First-principles data

antipolar orthorhombic (Pbca) Hf0.5Zr0.5O2 doped with 3.12 cat.% Ba, charge-compensated by oxygen vacancies on 1.56% of the O sites, on a (111) polar-phase template at +3% epitaxial strain, in its own energetically favored orientation, one Zr16Hf15BaO63 quasirandom configuration
functional: r²SCAN+rVV10
remark: not checked against measurements
relative energy with respect to the ferroelectric Pca2_1 film: 2.4 meV per formula unit

In-doped Rh Σ5 (310)[001] symmetric tilt grain boundary (fcc), solute on the Rh site 1.8 Å away from the interface plane, boundary area of 0.91 nm² per solute atom
functional: DFT-r2SCAN
remark: this method missed its lab check
E_seg relative to a substitutional site in bulk Rh (negative if bound): -0.11 eV

hydroxylated m-HfO2(-111) (2.3 terminal + 2.3 bridging OH nm⁻²), recoil ejection of Hf from the surface, 1.31 nm² slab at 0 K, Hf launched along the outward normal from 2.28 Å below the top atom, 6 bonds to substrate O
functional: DFT-r2SCAN
mean Hf-O bond length between it and the substrate before the kick: 2.11 angstrom
Bader partial charge on the recoil hafnium atom before it is kicked: 2.63 e
mean Bader charge ⟨q_O⟩ of its bonding partners before the recoil: -1.32 e

(101) face of alpha-cristobalite SiO2 carrying 4.9 hydroxyls per square nanometre as single silanols, Cl atom (in C3H9ClSbSeSi; bonded to Sb) of the adsorbed product of the step O-SbCl2* + Se(SiMe3)2 → O-SbCl(Se(SiMe3))* + SiMe3Cl (earlier: SbCl3 binds at O-H and loses Cl as HCl), adsorbate coverage of 0.61 per nm²
functional: r²SCAN+rVV10
remark: the product may have lower forms
chlorine–antimony bond length: 2.42 angstrom
perpendicular height above the outermost heavy atom of the adsorbate-free substrate: 2.3 angstrom

H2 on 1 ML CH3-capped Si(111) (one CH3 atop each top Si), adsorbed as the whole molecule, 0.87 per square nanometre
functional: ωB97M-V//r²SCAN+rVV10
remark: not checked against measurements
electronic adsorption energy ΔE_ads, exothermic negative: -0.04 eV

GaSb [F-43m], in uniaxial strain normal to (100), lateral lattice held
functional: RPBE
σ_true at 1.2% tensile strain: 0.78 GPa
σ_true at 3% tensile strain: 1.91 GPa
σ_true at 6% tensile strain: 3.66 GPa
σ_true at 9% tensile strain: 5.18 GPa
σ_true at 12% tensile strain: 6.49 GPa
σ_true at 15% tensile strain: 7.60 GPa

aqueous cleavage of the Al-O bond of Al(OH)2(H2O)-OSi(OH)3 (a cluster model of a silicate of Al) by oxalic acid, pathway with the entering group first bound to the metal, at 1 M etchant with 3 more explicit waters
functional: PBE0-D3(BJ)/SMD//B3LYP-D4
remark: this method missed its lab check; includes the metal's uptake of water; the metal may hold too few waters; forms with a further bridge, which can be much lower, were left out
Gibbs free energy of the reactant complex relative to the separated reactants at 25 °C: -34.5 kJ mol⁻¹
ΔG‡(TS1) vs. separated reactants (Al–O formation, 25 °C): 0.0 kJ mol⁻¹

4H-SiC, substitutional vanadium on the Si site next to a H interstitial defect, most stable geometry for each charge state
functional: DFT-r2SCAN
remark: not checked against measurements
algebraically smallest eigenvalue of Pij, the elastic dipole tensor, in the +2 charge state with EF at the valence-band edge (positive if the crystal expands): 2.6 eV
middle of the three eigenvalues of the elastic dipole P, charge state q = +2, Fermi level pinned at the VBM, P > 0 for expansion: 13.7 eV
largest eigenvalue of the defect force-dipole tensor at charge +2, with the Fermi level at the valence band edge (positive when the defect expands the lattice): 13.7 eV

HfH(NH)Cl* → Hf(NH)Cl* + H* on Hf/N-terminated HfN(100)
functional: r²SCAN+rVV10//rev-vdW-DF2
remark: this method puts whole depositions too far uphill
energy of reaction with all species adsorbed separately: 0.40 eV

La2Si2O7 glass, reaction Si-O + HF → Si-F + H-O of one molecule with one Si-O bond, single typical site, bond length 1.6 Å, target Si coordination: 4 O, leaving O coordination: 1 Si and 2 La, angles to the bond at O: 124°, 134°
functional: rev-vdW-DF2 on r²SCAN+rVV10 geometries
remark: the same calculation in r2SCAN+rVV10 missed its lab check on reaction energies; a learned potential made the glass; other bonds change too; the search is unsure in glasses with a metal; the molecule splits at another bond first
ΔrE relative to the infinitely separated molecule and glass, negative if exoergic: -0.23 eV

reaction Ru(CH2CHCHCH2)(PhEt)* → Ru(cyclo[C(CH2CH2)CHCHCHCHCH])(CH2CHCHCH2)* + H* on Ru(10-15) precovered with 5.9 CO per nm², 1.69 nm² cell, PhEt: ethylbenzene
functional: harmonic transition-state theory on rev-vdW-DF2
remark: this method missed its lab check on clean surfaces' barriers; any barrier to entering the layer is left out; may be too fast, as any rise to the separated fragments isn't counted
log10 of the reactive sticking coefficient at 300 °C, neglecting site blocking by the layer: 0.0

IM2 (aqueous Si–O cleavage by OH⁻, SiF3-OSi(OH)3 cluster model of SiO2), 2 further explicit waters, etchant at 1 mol/L, associative path; at this point: adduct
functional: B3LYP-D4/C-PCM
Si–O distance to the leaving group: 1.726 angstrom

ligand-exchange intermediate for Rh(CH2CHCH2)3(g) + Zn(C2H5)2(g) → Rh(CH2CHCH2)2(C2H5)(g) + Zn(CH2CHCH2)(C2H5)(g), singlet state, off-pathway, with both old and new bonds present
functional: ωB97M-V//ωB97X-D3(BJ)
remark: not checked against measurements
ΔH(298 K) relative to separated reactants: 3.7 kJ mol⁻¹

otherwise clean Ge(111)-2×2 with adatoms, reaction Cl* + H* → HCl(g) (recombinative desorption) at an adatom and the nearest rest atom (Ge-Cl and Sn-H), 1.66 nm² cell
functional: transition-state theory on r²SCAN+rVV10
remark: this method missed its lab check on barriers
log10 of the rate constant in s⁻¹ at 300 °C: 4.3
log10 of the rate constant in s⁻¹ at 400 °C: 5.6
log10 of the rate constant in s⁻¹ at 500 °C: 6.6

elementary step HI* + O* ⟶ OH* + I* on O-precovered Mo(110) at 10.7 O per nm², supercell area of 1.12 nm²
functional: harmonic transition-state theory on optB88-vdW//rev-vdW-DF2
remark: the same calculation in rev-vdW-DF2 missed its lab check on clean surfaces' barriers; the layer has a lower arrangement that the search missed
log10 of the forward rate constant in s⁻¹ at 200 °C, per site at unit coverages: 6.0
log10 of the forward rate constant in s⁻¹ at 300 °C, per site at unit coverages: 7.2
log10 of the forward rate constant in s⁻¹ at 400 °C, per site at unit coverages: 8.0
log10 of the reverse rate coefficient in s⁻¹ per surface site at 300 °C, for unit coverages of the reacting species: -1.8

Zr2Al2O7 glass, reaction Zr-O + NH3 → Zr-NH2 + H-O of one molecule with one Zr-O bond, a single bond of length 2.17 Å selected for low TS energy, target Zr bound to 7 O, departing O bound to 1 Al plus 2 Zr at 99° and 138° from the bond
functional: r²SCAN+rVV10
remark: a learned potential made the glass; other bonds change too; the attacked bond doesn't fully break
ZPVE contribution to the reaction energy ΔEr (w.r.t. the gas-phase reactant and guest-free glass): 0.13 eV

rutile SnO2 [P42/mnm], In on Sn's site next to In on Sn's site, charge -1, spin 1/2, about Cs symmetry, nucleus: In with 6 O at 2.09 to 2.25 Å, part of the defect, 2.25 Å from the atom with the most spin
functional: DFT-HSE06
remark: the isotropic part lacks core polarization
A(¹¹⁵In) principal value (smallest in magnitude): -52.8 MHz
¹¹⁵In A-tensor principal component (middle in magnitude): -54.0 MHz
¹¹⁵In hyperfine A-tensor eigenvalue with the largest absolute value: -59.1 MHz

AlAs [F-43m], Si on Al's site at the Al core of the 30° Shockley partial, Burgers vector 1/6⟨112⟩, line along ⟨110⟩, glide plane (111), core structure: glide set, with its core atoms paired along the line, one defect per 16.1 Å of line
functional: dielectric-dependent r²SCAN hybrid on r²SCAN geometries
remark: the same calculation in r2SCAN missed its lab check in Si; includes the potential of a charged line, which depends on the cell
dislocation binding energy of the defect with charge +1, positive if attractive: 1.13 eV

amorphous 1:3:2 indium-gallium-zinc oxide, O atom (bonded to 2 Ga and 1 Zn; 3.08 Å from the defect) at interstitial H (charge +1; as a hydroxyl; nearest metals Zn at 2.4 Å, In at 2.5 Å, Zn at 2.6 Å, Ga at 2.8 Å and Zn at 3.5 Å)
functional: DFT-r2SCAN
remark: not checked against measurements; a learned potential made the glass; without the cell's charged background, about 0.2 eV higher per unit of positive charge; with the core hole its sign may differ
initial-state oxygen 1s core-electron binding energy minus its mean value in the film without defects: 0.08 eV
initial-state O 1s core-level binding energy shift relative to the same atom in the defect-free structure: 0.13 eV

amorphous ternary oxide containing gallium and zinc in a mole ratio of 1 to 1, O atom (bonded to 1 Ga and 3 Zn; 3.82 Å from the defect) at an O vacancy (charge +2; the missing O was bonded to 1 Ga and 2 Zn; nearest metals Zn at 1.9 Å, Ga at 2.4 Å, Zn at 2.4 Å, Ga at 2.7 Å and Zn at 2.8 Å)
functional: HSE06 on r²SCAN geometries
remark: such values missed their lab check; a learned potential made the glass
C_Q(¹⁷O): -3.07 MHz

wurtzite ZnO, substitutional S on the O site next to substitutional S on the O site, charge +1, spin 1/2, about Cs symmetry, nucleus: Zn with 2 O at 1.89 Å and 2 S at 2.27 Å, 2.27 Å from the atom with the most spin
functional: r²SCAN on HSE06 geometries
remark: this charge is never the stable one
integrated spin magnetization in the atom's Voronoi volume: 0.026 electrons

amorphous 2:3:1 indium-gallium-zinc oxide, nearest metal to an H on metal at an O vacancy holding one H (charge -1; with two electrons trapped on metals)
functional: r²SCAN ΔSCF
remark: not checked against measurements; a learned potential made the glass; most sites may ionize in a larger cell; some sites aren't minima in HSE06; some sites include a lasting rearrangement of the glass; most sites are probably less stable than at charge +1
intersite spread in the chemical shift of the Ga 2p photoelectron binding energy (1σ, restricted to the 21 sites where that atom is Ga): 0.31 eV

Ni [Fm-3m], free-standing 1.84 nm thick (110) film, 15-atomic-layer-thick film
functional: DFT-PBEsol
separation of atomic planes 1 and 2 from the top after relaxation: 1.099 angstrom
separation of atomic planes 2 and 3 from the top after relaxation: 1.260 angstrom
separation of atomic planes 3 and 4 from the top after relaxation: 1.226 angstrom

Al(100) without adsorbates, one impact of a neutral 25 eV Ar atom, normal impact on a slab at 0 K, aimed 0.1 Å away from the topmost Al, with a top Al atom 0.10 Å off the incident axis and another Al, 2.1 Å deep, 1.90 Å off it
functional: DFT-r2SCAN
remark: not checked against measurements; one trajectory, not a mean
residual energy change ΔE (relaxed slab and departed species at rest minus unperturbed slab and free projectile): 1.04 eV